First-principles data

[HSE06] tetragonal BaAg2CuF8 (space group I-4, No. 82): computed Eg^dir = 0.89 eV
[r²SCAN] rhombohedral SrAg6F8 (space group R-3, No. 148): electron effective mass mn* (density of states) = 0.62 m_0, effective density of states for electrons at T = 300 K = 1.2e+19 cm⁻³, ΔE to next CB = 3.38 eV, hole eff. mass = 25 m_0, hole density-of-states effective mass = 27 m_0, NV (300 K) = 3.5e+21 cm⁻³
[HSE06] TlBiCu2Cl6 (space group R-3): computed band-gap energy = 3.34 eV
[r2SCAN+rVV10] monoclinic Hf2TiTe4 (space group C2/m, No. 12): number of electrons in occupied 5d states per Hf atom = 3.1, Hf 5d-band center vs. EF (occupied states) = -2.87 eV, number of electrons in occupied 3d states per Ti atom = 3.0, Ti 3d-band center vs. EF (occupied states) = -1.61 eV, number of electrons in occupied 5s states per Te atom = 1.7, Te 5s-band center vs. EF (occupied states) = -12.07 eV